Simulation summary

Pd₃B in Pnma, no. 62 by r²SCAN → vibrational free energy F_vib at T = 50 K 38 meV atom⁻¹, vibrational free energy F_vib at T = 100 K 35 meV atom⁻¹, vibrational free energy F_vib at T = 200 K 18 meV atom⁻¹, vibrational free energy F_vib at T = 298 K -9 meV atom⁻¹, vibrational free energy F_vib at T = 600 K -133 meV atom⁻¹, vibrational free energy F_vib at T = 1000 K -357 meV atom⁻¹